DFT results

| compound | system | theory | remark | result |
|---|---|---|---|---|
| monoclinic ZrO2 | substitutional magnesium impurity at the zirconium site paired with a substitutional nitrogen impurity at the oxygen site, charge +2, spin 1/2, on the O site with 3 Zr at a mean 2.09 Å, about C1 symmetry, nucleus: Zr with 7 O at 2.05 to 2.29 Å, 3.09 Å from the atom with the most spin | PBEsol on HSE06 geometries | the isotropic part is numerically unsure by about 3 MHz; the isotropic part lacks core polarization | isotropic ⁹¹Zr hyperfine coupling a -15.8 MHz |
| interstitial H near the interface of amorphous SiO2 on β-Ga2O3(010) | 1.6 Å into the amorphous SiO2 from interface 2, bonded to 1 O at charge +1, bonded to 1 Ga at charge -1 | TASK | one site in one model; a metastable level in HSE06; the H stays a proton, with its electrons on the stack's own atoms; the same calculation in HSE06 missed its lab check | transition level above valence band of β-Ga2O3 (+1/0) 3.60 eV |
| clean β-Si3N4(10-10) slab | surface Si atom (bonded to 4 N; 0.6 Å below the adsorbate-free surface's top heavy atom; one of 3 alike) beside intact adsorbed HNMe2, coverage 0.76 per nm² | r2SCAN+rVV10 | a bond of the surface opens | shortest bond length Si-N 1.68 Å; longest bond length Si-N 2.08 Å |
| pre-reaction complex of the gas-phase insertion RhCl3 + SiHCl → Rh(SiHCl2)Cl2 | singlet | PBE0-D3(BJ)//ωB97X-D3(BJ) | not checked against measurements; a ground state's spin is unsure | enthalpy at 298 K relative to the separated reactants -119.8 kJ/mol |
| fluorinated bixbyite In2O3(111), with 3.4 bridging F per nm² | recoil ejection of O from the surface, kick along the outward normal to the O atom, which has 4 O-In bonds to the surface and lies 1.83 Å below the highest atom, 1.78 nm² cell at 0 K, one trajectory after a recoil of 8.18 eV | r2SCAN molecular dynamics | - | rise of the O (at 62.97 fs) 3.56 Å; rise of the O (at 79.06 fs) 4.01 Å |
| unsupported (-111) nanosheet comprising 6 cationic layers of m-ZrO2 (P21/c) | bare, doped with 2 In for Zr and 1 O vacancy per 44 Å² cell, dopants in the outermost cation layer | one-shot HSE06 on r2SCAN+rVV10 orbitals and geometries | not checked against measurements | solution energy (taking up bixbyite In2O3 and giving off monoclinic ZrO2) 0.183 eV per In |
| Si(100)-(2×1) with coadsorbed OH and H (one pair per dimer, all OH along one edge of the dimer row) | band of the bend of SiH bonded to three Si (4 modes per cell) at the reacting site after the step O-H* + O-MoO2Cl* → (O)2MoO2* + HCl (earlier: MoO2Cl2 binds at O-H and loses Cl as HCl), 1.2 nm² cell | rev-vdW-DF2 | not checked against measurements; the product may have lower forms | infrared intensity (per cell, field normal to the surface) 0.7 km/mol |
| a-Si2N2O | reaction Si-N + HCl → Si-Cl + H-N of one molecule with one Si-N bond, at one 1.73 Å bond picked for a low transition state, with the attacked Si bonded to 1 O and 3 N, and the leaving N to 3 Si at angles of 93° and 156° to the bond, at the transition state | r2SCAN+rVV10 | a learned potential made the glass; the attacked bond doesn't fully break; a higher saddle may lie on the way | Bader charge of the attacked Si 3.06 e; Bader charge of the leaving N -2.13 e; Bader charge of the molecule's Cl -0.69 e; Bader charge of the transferred H 0.47 e |